DFT results

| Formula | Space group | System | Functional | Remark | Formation energy [eV] |
|---|---|---|---|---|---|
| monoclinic AsCaN | P21/m | neutral nitrogen vacancy (V_{N}), vs. pure elements, 48 atoms/cell | r2SCAN | - | 0.75 |
| monoclinic ordered CdS0.6Se0.4 | C2 | neutral cadmium vacancy (V_{Cd}) (site 1 of 3), vs. pure elements, 30 atoms/cell | PBEsol | - | 3.38 |
| tetragonal Hf4N5 | I4/m | neutral nitrogen vacancy (V_{N}) (4-fold site), 36-atom host supercell, N-rich regime | PBEsol | - | 3.24 |
| Ca2Pt2Pd2P3 | I-4m2 | neutral Ca-on-Pt antisite, 36-atom cell, from the pure elements | PBEsol | doubtful: it relaxed to a cell whose proportions differ from the given one's by over 8% | 1.05 |
| rhombohedral CdMg2O7Zn4 | R3m | neutral magnesium on the zinc site (Mg_{Zn}) (site 1 of 4), vs. pure elements, 42 atoms/cell | HSE06 | - | -2.37 |
| cubic GaSc3 | Pm-3m | neutral interstitial oxygen (O_{i}), 32-atom host supercell, Sc-rich regime | PBEsol | - | -6.47 |
| Co2Pt | Pnma | neutral Co-on-Pt antisite, 24-atom cell, Co-rich | PBEsol | - | 0.18 |
| PtPd12In3 | P4/mmm | neutral In vacancy (site 2 of 2), 32-atom cell, from the pure elements | r2SCAN | - | 3.54 |